Calculated properties

Au on Ge's site in zinc-blende GeSi in F-43m (ordered model, charge +1, no free-carrier scattering, 1e20 defects/cm³) was studied in HSE06 (partly with r2SCAN force constants) + T-matrix and Boltzmann transport (remark: the same calculation in r2SCAN missed its lab check on dopants that give free carriers; rough, as its electronic state depends on the k-points; the real, disordered material conducts heat much less well; rough, as an atom is too loosely held to be harmonic; the force constants are rough), where its mean phonon-defect scattering rate (0.5 THz) equals 42 ns⁻¹, its mean phonon-defect scattering rate (1 THz) equals 120 ns⁻¹, its mean phonon-defect scattering rate (1.5 THz) equals 55 ns⁻¹, its mean phonon-defect scattering rate (2 THz) equals 270 ns⁻¹, its mean phonon-defect scattering rate (3 THz) equals 110 ns⁻¹ and its mean phonon-defect scattering rate (4 THz) equals 100 ns⁻¹. Within PBEsol (partly with r2SCAN force constants) + T-matrix and Boltzmann transport, indium-site boron (B_In) in rhombohedral indium gallium zinc oxide in R3m (ordered model, charge +3, 1 unpaired electron, B relaxed off the site, no free-carrier scattering, 1e20 defects/cm³) (remark: the same calculation in r2SCAN missed its lab check on dopants that give free carriers; the defect's scattering is probably a little low; leaves out scattering by the defect's spin or reorientation; the real, disordered material conducts heat much less well) is found to have a mean phonon-defect scattering rate (0.5 THz) of 0.28 ns⁻¹, a mean phonon-defect scattering rate (1 THz) of 4.5 ns⁻¹, a mean phonon-defect scattering rate (1.5 THz) of 22 ns⁻¹, a mean phonon-defect scattering rate (2 THz) of 110 ns⁻¹, a mean phonon-defect scattering rate (3 THz) of 120 ns⁻¹ and a mean phonon-defect scattering rate (4 THz) of 140 ns⁻¹. An argon interstitial (Arᵢ) in diamond (carbon) (neutral, 1e20 defects/cm³) was studied in HSE06 (partly with r2SCAN force constants) + T-matrix and Boltzmann transport (remark: the same calculation in r2SCAN missed its lab check; from a small supercell, whose images affect the defect strongly), where its mean phonon-defect scattering rate (4 THz) equals 0.71 ns⁻¹, its mean phonon-defect scattering rate (6 THz) equals 6.8 ns⁻¹, its mean phonon-defect scattering rate (8 THz) equals 220 ns⁻¹, its mean phonon-defect scattering rate (12 THz) equals 120 ns⁻¹, its mean phonon-defect scattering rate (16 THz) equals 150 ns⁻¹ and its mean phonon-defect scattering rate (24 THz) equals 130 ns⁻¹. P on Te's site in ZnTe in F-43m (charge -1, no free-carrier scattering, 1e20 defects/cm³) was studied in r2SCAN + T-matrix and Boltzmann transport (remark: this method missed its lab check on dopants that give free carriers; the defect's scattering is probably a little low), where its mean phonon-defect scattering rate (0.5 THz) equals 0.068 ns⁻¹, its mean phonon-defect scattering rate (1 THz) equals 1.5 ns⁻¹, its mean phonon-defect scattering rate (1.5 THz) equals 13 ns⁻¹ and its mean phonon-defect scattering rate (2 THz) equals 51 ns⁻¹. Zinc-site lead (Pb_Zn) in wurtzite zinc oxide (neutral, 1e20 defects/cm³) was studied in PBEsol (partly with r2SCAN force constants) + T-matrix and Boltzmann transport (remark: the same calculation in r2SCAN missed its lab check; the longest shear waves are probably too slow), where its mean phonon-defect scattering rate (0.5 THz) equals 0.21 ns⁻¹ and its mean phonon-defect scattering rate (1 THz) equals 14 ns⁻¹. Within PBEsol (partly with r2SCAN force constants) + T-matrix and Boltzmann transport, interstitial Cu in zinc-blende GaSb in F-43m (charge +1, no free-carrier scattering, 1e20 defects/cm³) (remark: the same calculation in r2SCAN missed its lab check on dopants that give free carriers; the defect's scattering is probably a little low; the host's gap nearly or wholly closes in this functional) is found to have a mean phonon-defect scattering rate (0.5 THz) of 0.041 ns⁻¹, a mean phonon-defect scattering rate (1 THz) of 2.1 ns⁻¹, a mean phonon-defect scattering rate (1.5 THz) of 34 ns⁻¹, a mean phonon-defect scattering rate (2 THz) of 43 ns⁻¹ and a mean phonon-defect scattering rate (3 THz) of 83 ns⁻¹.